Q: What does r2SCAN give for the recoil ejection of F from the surface of initially clean Al(110) with 1.1 F atoms added per nm² (outward normal impulse on an outermost fluorine atom bound to 1 surface aluminum atom, 0.90 nm² simulation cell at 0 K)?
A: The F–Al bond length to the surface before the recoil is 1.68 Å, the pre-recoil Bader charge Q_B of the F that receives the kick is -0.89 e and the average QTAIM charge of the Al atoms directly bonded to it before the impulse is 0.88 e.